Calculated properties

With DFT-r2SCAN, we obtain for a Si dangling bond (backed by three Si, a centre of the Pb family) near the interface of SiO2 on Si(001) (0.9 Å into the Si from interface 1, total charge 0, reaction: Si• + H2 → Si-H + H) (remark: one path at one site in one model; the released atom ends up bonded, not free; the same calculation in HSE06 missed its lab check) an initial-state energy relative to the isolated neutral dangling bond and gas-phase H2 of 0.13 eV and a relative energy of the transition state (zero: separated neutral dangling bond and H2 gas molecule) of 0.61 eV.